Simulation summary

We ran transition-state theory on HSE06-D3(BJ)//r2SCAN+rVV10 with a CCSD(T) cluster correction on the etch step (*Si)SiF3 → *SiF + SiF2(g) (SiF2 leaving; once the site has reacted with 2 HF) on Si(111), with one H on each top Si atom (1.15 nm² cell) (remark: r2SCAN+rVV10 missed its lab check on barriers) and found that its log10 of the rate constant of crossing the barrier in s⁻¹ (25 °C) is -29.5, its log10 of the rate constant of crossing the barrier in s⁻¹ (250 °C) is -11.0 and its log10 of the rate constant of crossing the barrier in s⁻¹ (600 °C) is -1.1.